Simulation summary

CoCl2 (cobalt chloride) in P-3m1, trigonal | r2SCAN+rVV10 (remark: doubtful) | mean electron effective mass 5.36 m_e
ScAl3N4 in C2/m, monoclinic | GLLB-SC | mean electron effective mass 0.84 m_e
MgH2TeO5 in C2/c | PW91 | mean electron effective mass 0.53 m_e
GeSiO4 in P2, -1.5% uniaxial strain along [001], other dimensions held | GGA-PBEsol | mean electron effective mass 0.50 m_e